Computed values

zincblende Si0.5Ge0.5 (F-43m, #216), Cu at an interstitial site (Cu_i), an ordered alloy, charge 0, spin 1/2, about Td symmetry, nucleus: Ge with 4 Si at 2.40 to 2.41 Å, 4.86 Å from the atom with the most spin, mean of 4 alike / DD-PBE0 on HSE06 geometries (remark: probably depends on the cell's size; the isotropic part lacks core polarization) / isotropic hyperfine coupling A_iso of the ⁷³Ge nucleus -31.6 MHz / ⁷³Ge anisotropic hf coupling A_aniso (A∥ = A_iso + 2A_aniso) -0.86 MHz